DFT results

[r²SCAN] orthorhombic HfScB4 (#47): density ρ = 7.42 g/cc, E_hull (compound itself excluded from the hull) = -1 meV/atom, energy of cohesion = 6.86 eV/atom, DOS at the Fermi level = 0.19 per eV per atom